Simulation summary

Q: What does r2SCAN, with independent particles give for Sc<sub>2</sub>HfN<sub>3</sub> [C2/m, monoclinic]?
A: The imaginary part of the film's refractive index at 365 nm is 0.64 and the film n at 365 nm is 2.60.

Q: What does r2SCAN, with independent particles give for Sc<sub>2</sub>Cu<sub>3</sub>Si [P6<sub>3</sub>/mmc, hexagonal]?
A: The imaginary part of the film's refractive index at 365 nm is 2.38 and the film n at 365 nm is 2.17.

Task: estimate the r2SCAN with the gap of HSE06, with independent particles result for pentavanadium octasulfide [C2/m, monoclinic].
Answer: imaginary part of the film's refractive index at 365 nm 1.36 and film n at 365 nm 3.16

Q: What does r2SCAN, with independent particles give for Mn<sub>8</sub>H<sub>5</sub> [P-4m2, tetragonal]?
A: The imaginary part of the film's refractive index at 365 nm is 2.30 and the film n at 365 nm is 2.02.

Q: What does r2SCAN, with independent particles give for CaPd4Si2 [P42/mnm]?
A: The imaginary part of the film's refractive index at 365 nm is 2.20 and the film n at 365 nm is 1.62.

Task: estimate the r2SCAN, with independent particles result for Hf<sub>6</sub>ON<sub>2</sub> [P-31m, trigonal].
Answer: imaginary part of the film's refractive index at 365 nm 1.95 and film n at 365 nm 2.64

Task: estimate the r2SCAN, with independent particles result for Tb<sub>2</sub>NiSi<sub>3</sub> [P6/mmm, hexagonal].
Answer: imaginary part of the film's refractive index at 365 nm 2.32 and film n at 365 nm 2.84

Q: What does r2SCAN, with independent particles give for Ta3Cr8Al [P3m1]?
A: The imaginary part of the film's refractive index at 365 nm is 3.57 and the film n at 365 nm is 2.95.

Task: estimate the r2SCAN+rVV10 with the gap of HSE06, with independent particles result for CaScSbTe [P6<sub>3</sub>mc, hexagonal].
Answer: imaginary part of the film's refractive index at 365 nm 1.68 and film n at 365 nm 3.16

Q: What does r2SCAN, with independent particles give for Pd<sub>2</sub>ZrIn [Fm-3m, cubic]?
A: The imaginary part of the film's refractive index at 365 nm is 2.28 and the film n at 365 nm is 3.24.

Task: estimate the r2SCAN+U with the gap of HSE06, with independent particles result for Mn(SeO3)2 [P21/c].
Answer: imaginary part of the film's refractive index at 365 nm 0.10 and film n at 365 nm 2.57

Task: estimate the r2SCAN with the gap of HSE06, with independent particles result for GdTa4O12 [Pm].
Answer: imaginary part of the film's refractive index at 365 nm 0.13 and film n at 365 nm 2.07

Task: estimate the r2SCAN, with independent particles result for MnIr<sub>2</sub>Al<sub>4</sub> [R-3m, rhombohedral].
Answer: imaginary part of the film's refractive index at 365 nm 1.86 and film n at 365 nm 2.15

Q: What does r2SCAN, with independent particles give for Hf<sub>2</sub>FeSi<sub>2</sub> [C2/m, monoclinic]?
A: The imaginary part of the film's refractive index at 365 nm is 2.14 and the film n at 365 nm is 2.85.

Task: estimate the r2SCAN, with independent particles result for TiGaSi [Cmcm].
Answer: imaginary part of the film's refractive index at 365 nm 2.77 and film n at 365 nm 3.29

Task: estimate the r2SCAN+rVV10, with independent particles result for TlCu<sub>2</sub>Se<sub>2</sub> [I4/mmm, tetragonal].
Answer: imaginary part of the film's refractive index at 365 nm 1.70 and film n at 365 nm 3.32